Calculated properties

When the Fe_Al defect in sapphire (aluminum oxide) (charge -2, spin 3/2, about C3 symmetry, nucleus: Al with 6 O at 1.83 to 1.99 Å, 3.38 Å from the atom with the most spin, mean of 3 alike) is calculated with HSE06 hybrid DFT (remark: the isotropic part lacks core polarization), the isotropic ²⁷Al HFCC is 0.32 MHz and the ²⁷Al anisotropic hyperfine constant b (A∥ = a + 2b) is 0.53 MHz. When the V_N–H_i center in w-aluminum nitride (charge +1, spin 1/2, about C1 symmetry, nucleus: Al with 4 N at 1.88 to 1.90 Å, 3.02 Å from the atom with the most spin) is calculated with DD-PBE0 on HSE06 geometries (remark: this charge is never the stable one; the isotropic part lacks core polarization), the isotropic ²⁷Al HFCC is 15.6 MHz and the ²⁷Al anisotropic hyperfine constant b (A∥ = a + 2b) is 1.07 MHz.